DFT results

PBEsol gives In lattice diffusion in bcc Mo (remark: the same calculation in r2SCAN missed its lab check) a migration energy of the In–vacancy pair on Mo sites of 1.52 eV.